Ni on Si's site near the interface of pseudomorphic Si0.75Ge0.25 on Si(001), 2.1 Å into the Si0.75Ge0.25 from interface 1, at a site bonded to 4 Si
functional: HSE06 hybrid DFT
remark: one site in one model
net spin moment (charge state -2): 2 μB
length of the Ni atom's shortest bond, to Si (charge state -2): 2.244 Å
intrinsic atomic orbital (IAO) charge of the Ni atom (charge state -2): 0.57 e
largest Hirshfeld spin of one atom, on Ni (charge state -2): 1.03 μB